Calculated properties

AuNiSb(1 1 0) surface (F-43m), 4.2-Å-thick slab / MS-B86bl / mean density of states in a window of roughly ±0.2 eV centred on EF: 0.854 states/eV per atom